| crystal | space group | system | method | remark | energy of formation [eV] |
|---|---|---|---|---|---|
| monoclinic HfTiSnS₆ | Cm, No. 8 | Va_S⁰ (next to 1 Sn and 2 Ti), 27-atom simulation cell, with respect to the elemental phases | r²SCAN+D3(BJ) | - | 2.03 |
| orthorhombic Cd₃Zn₅Te₈ | Pmm2, No. 25 | Zn_Te⁰ (site 2 of 6), 32-atom simulation cell, with respect to the elemental phases | PET-OMat-S (machine-learned potential) | - | 2.97 |
| CaWO4 | P2/c | neutral Ar interstitial, 24-atom cell, from the pure elements | GGA-PBEsol | - | 4.87 |
| trigonal Al₆N₅P | P31m, No. 157 | N_Al⁰ (site 2 of 3), 36-atom simulation cell, with respect to the elemental phases | MACE-MPA-0 (machine-learned potential) | - | 8.35 |
| ScPd | Pm-3m | neutral Sc vacancy, 32-atom cell, Sc-rich | GGA-PBEsol | - | 2.37 |
| HfTiS2Se2 | C2/m | neutral Hf-on-Ti antisite, 36-atom cell, from the pure elements | HSE06+D3(BJ) | doubtful: it includes the strain energy of another functional's geometry | -0.91 |
| tetragonal VCrPd₁₄ | P4/mmm, No. 123 | Va_Pd⁰ (site 3 of 5), 32-atom simulation cell, with respect to the elemental phases | GGA-PBEsol | doubtful | 1.82 |
| cubic Nb₃Mo₁₃ | Pm3̄m, No. 221 | Va_Mo⁰ (site 4 of 4), Mo-rich limit, 32-atom supercell | r²SCAN | doubtful | 3.49 |
| tetragonal Ni₅GeSi | P4/mmm, No. 123 | Va_Ni⁰ (11-fold site), 28-atom simulation cell, with respect to the elemental phases | PET-OMat-S (machine-learned potential) | - | 1.19 |
| hexagonal LaPtAs | P6₃/mmc, No. 194 | Bᵢ⁰, 24-atom simulation cell, with respect to the elemental phases | r²SCAN+SOC | doubtful: it includes the strain energy of another functional's geometry | 2.09 |
| NbMoSe₄ | - | Va_Nb⁰ in a sheet, 36-atom simulation cell, with respect to the elemental phases | r²SCAN+D3(BJ)-ATM | - | 5.61 |
| triclinic Y₆BiP₂Te₃ | P1̄, No. 2 | Hᵢ⁰, 36-atom simulation cell, with respect to the elemental phases | r²SCAN | - | 0.07 |
| trigonal WMoCu₂Al₈ | P312, No. 149 | Mo_Cu⁰ (next to 9 Al and 3 W), 36-atom simulation cell, with respect to the elemental phases | HSE | doubtful: it includes the strain energy of another functional's geometry | -2.00 |
| cubic ScCoNiGa | F4̄3m, No. 216 | Co_Sc⁰, 32-atom simulation cell, with respect to the elemental phases | r²SCAN | - | 1.34 |
| orthorhombic ZrZnInAl | Pmmm, No. 47 | Va_In⁰, 32-atom simulation cell, with respect to the elemental phases | r²SCAN | - | 1.46 |
| Ga8PAs7 | Fmm2 | neutral P-on-As antisite (site 1 of 3), 32-atom cell, from the pure elements | LDA | doubtful: it includes the strain energy of another functional's geometry | -0.08 |
| NbW₂S₅Te | - | Va_W⁰ (next to 4 S and 2 Te) in a sheet, 27-atom simulation cell, with respect to the elemental phases | PET-MAD-S 1.6 (machine-learned potential) | - | 4.21 |
| triclinic InAl₂B₂As₅ | P1, No. 1 | Va_B⁰ (site 2 of 2), 30-atom simulation cell, with respect to the elemental phases | GGA-PBEsol | - | 0.33 |
| tetragonal CdHg₆ZnS₈ | P4̄2m, No. 111 | Va_Hg⁰ (site 1 of 3), 32-atom simulation cell, with respect to the elemental phases | LDA | doubtful: it includes the strain energy of another functional's geometry | 2.86 |
| monoclinic InAl₇As₇Sb | Cm, No. 8 | Va_As⁰ (site 3 of 7), 48-atom simulation cell, with respect to the elemental phases | HSE | doubtful: it includes the strain energy of another functional's geometry | 4.73 |
| orthorhombic CsMg₃CdAs₃ | Pmm2, No. 25 | Va_Cd⁰, 32-atom simulation cell, with respect to the elemental phases | GGA-PBEsol | - | 2.10 |
| Hg8STe7 | Fmm2 | neutral Hg interstitial, 32-atom cell, from the pure elements | r²SCAN+D4 | doubtful: it includes the strain energy of another functional's geometry | 1.25 |
| HfTiIr2Co2Zn2 | P-4m2 | neutral Ir vacancy, 32-atom cell, from the pure elements | N12 | doubtful: it includes the strain energy of another functional's geometry | 2.38 |
| trigonal Zr₃Co₂Cu₃ | P31m, No. 157 | Cᵢ⁰, 24-atom simulation cell, with respect to the elemental phases | r²SCAN+rVV10 | doubtful: it includes the strain energy of another functional's geometry | 0.17 |